Calculated properties

Ti4TaCo3 (P4/mmm), +1.6% uniaxial strain along [110] | r2SCAN meta-GGA | ⟨ε⊥⟩: -0.581 %